r2SCAN-D4/SMD//B3LYP-D4 with 12 explicit outer waters gives [Fe(NH₃)₅(H₂O)]²⁺(aq) + NH₃(aq) ⇌ [Fe(NH₃)₆]²⁺(aq) + H₂O (remark: the same calculation in ωB97M-V/SMD missed its lab check; the method's mean absolute error on like measurements is 1.9 log units) a log K for binding at 25 °C of 2.9.
LC-ωPBE-D3(BJ)/SMD//B3LYP-D4 with no outer waters gives the binding of C₄H₄O₆²⁻ to [Co(H₂O)₆]³⁺ in water to give [Co(C₄H₄O₆)(H₂O)₄]⁺ and 2 H₂O (ligand, in any protonation state: L-tartrate) (remark: the same calculation in ωB97M-V/SMD missed its lab check; the method's mean absolute error on like measurements is 8.8 log units) a log K for binding at 25 °C of 28.3.
r2SCAN-D4/SMD//B3LYP-D4 with no outer waters gives the binding of C₇H₃NO₄²⁻ to [In(H₂O)₆]³⁺ in water to give [In(C₇H₃NO₄)(H₂O)₄]⁺ and 2 H₂O (ligand, in any protonation state: dipicolinate) (remark: the same calculation in ωB97M-V/SMD missed its lab check; the method's mean absolute error on like measurements is 8.8 log units) a log K for binding at 25 °C of 29.1.
LC-ωPBE-D3(BJ)/SMD//B3LYP-D4 with no outer waters predicts that the aqueous equilibrium [TeCl5]⁻ + Cl⁻ ⇌ [TeCl6]²⁻ (remark: the same calculation in ωB97M-V/SMD missed its lab check; the method's mean absolute error on like measurements is 8.8 log units) has a log K for binding at 25 °C of 3.5.
PBE0-D3(BJ)/SMD//B3LYP-D4 with 12 explicit outer waters gives [Hg(H₂O)₆]²⁺(aq) + NH₂OH(aq) ⇌ [Hg(NH₂OH)(H₂O)₅]²⁺(aq) + H₂O (ligand, in any protonation state: hydroxylamine) (remark: the same calculation in ωB97M-V/SMD missed its lab check; the method's mean absolute error on like measurements is 2.2 log units) a log K for binding at 25 °C of 7.6.
r2SCAN-D4/SMD//B3LYP-D4 with 12 explicit outer waters gives the reaction [Co(H₂O)₆]²⁺ + CH₃S⁻ ⇌ [Co(CH₃S)(H₂O)₅]⁺ + H₂O in aqueous solution (ligand, in any protonation state: methanethiolate) (remark: the same calculation in ωB97M-V/SMD missed its lab check; the method's mean absolute error on like measurements is 1.9 log units; a structure keeps a stray imaginary mode) a log K for binding at 25 °C of 7.6.
LC-ωPBE-D3(BJ)/SMD//B3LYP-D4 with no outer waters predicts that the binding of C₂O₄²⁻ to [Sc(H₂O)₇]³⁺ in water to give [Sc(C₂O₄)(H₂O)₅]⁺ and 2 H₂O (ligand, in any protonation state: oxalate) (remark: the same calculation in ωB97M-V/SMD missed its lab check; the method's mean absolute error on like measurements is 8.8 log units) has a log K for binding at 25 °C of 22.0.
r2SCAN-D4/SMD//B3LYP-D4 with 12 explicit outer waters gives the binding of C₄H₅NO₄²⁻ to [Ru(H₂O)₆]³⁺ in water to give [Ru(C₄H₅NO₄)(H₂O)₃]⁺ and 3 H₂O (ligand, in any protonation state: iminodiacetate) (remark: the same calculation in ωB97M-V/SMD missed its lab check; the method's mean absolute error on like measurements is 1.9 log units; a structure keeps a stray imaginary mode) a log K for binding at 25 °C of 25.6.
PBE0-D3(BJ)/SMD//B3LYP-D4 with 12 explicit outer waters predicts that the displacement of one H₂O from aqueous [Fe(H₂O)₆]³⁺ by C₄H₄O₄²⁻ to form [Fe(C₄H₅O₄)(OH)(H₂O)₄]⁺ (ligand, in any protonation state: succinate) (remark: the same calculation in ωB97M-V/SMD missed its lab check; the method's mean absolute error on like measurements is 2.2 log units) has a log K for binding at 25 °C of 6.5.
ωB97M-V/SMD//B3LYP-D4 with 12 explicit outer waters gives the binding of C₄H₂O₄²⁻ to [Al(H₂O)₆]³⁺ in water to give [Al(C₄H₂O₄)(H₂O)₄]⁺ and 2 H₂O (ligand, in any protonation state: maleate) (remark: this method missed its lab check; the method's mean absolute error on like measurements is 1.8 log units) a log K for binding at 25 °C of 6.9 and a ΔG° of reaction at 25 °C of -39.6 kJ mol⁻¹.
ωB97M-V/SMD//B3LYP-D4 with no outer waters gives the displacement of one H₂O from aqueous [Ga(H₂O)₆]³⁺ by C₄H₄O₄²⁻ to form [Ga(C₄H₄O₄)(H₂O)₅]⁺ (ligand, in any protonation state: succinate) (remark: this method missed its lab check; the method's mean absolute error on like measurements is 8.1 log units) a log K for binding at 25 °C of 22.2 and a ΔG° of reaction at 25 °C of -126.7 kJ mol⁻¹.
r2SCAN-D4/SMD//B3LYP-D4 with no outer waters gives the reaction of [Ga(H₂O)₆]³⁺ with C₅H₅N in water to yield [Ga(C₅H₅N)(H₂O)₅]³⁺ and H₂O (ligand, in any protonation state: pyridine) (remark: the same calculation in ωB97M-V/SMD missed its lab check; the method's mean absolute error on like measurements is 8.8 log units) a log K for binding at 25 °C of 3.6.
r2SCAN-D4/SMD//B3LYP-D4 with no outer waters predicts that the formation of [Fe(CN)₂(H₂O)₄] from [Fe(CN)(H₂O)₅]⁺ and CN⁻ in aqueous solution with loss of H₂O (ligand, in any protonation state: cyanide) (remark: the same calculation in ωB97M-V/SMD missed its lab check; the method's mean absolute error on like measurements is 8.8 log units) has a log K for binding at 25 °C of 8.4.
r2SCAN-D4/SMD//B3LYP-D4 with no outer waters predicts that the aqueous equilibrium [Co(SO4)(H2O)5] + SO4²⁻ ⇌ [Co(SO4)2(H2O)4]²⁻ + H2O (ligand, in any protonation state: sulfate) (remark: the same calculation in ωB97M-V/SMD missed its lab check; the method's mean absolute error on like measurements is 8.8 log units) has a log K for binding at 25 °C of 8.4.
ωB97M-V/SMD//B3LYP-D4 with 12 explicit outer waters predicts that the reaction [CoF₄(H₂O)₂]⁻ + F⁻ ⇌ [CoF₅(H₂O)]²⁻ + H₂O in aqueous solution (remark: this method missed its lab check; the method's mean absolute error on like measurements is 1.8 log units; a species may have a lower form) has a log K for binding at 25 °C of -1.5 and a ΔG° of reaction at 25 °C of 8.5 kJ mol⁻¹.
ωB97M-V/C-PCM//B3LYP-D4 with no outer waters gives the reaction [Ni(H₂O)₆]²⁺ + C₃H₆NO₃⁻ ⇌ [Ni(C₃H₆NO₃)(H₂O)₄]⁺ + 2 H₂O in aqueous solution (ligand, in any protonation state: L-serinate) (remark: the same calculation in ωB97M-V/SMD missed its lab check) a log K for binding at 25 °C of 18.8.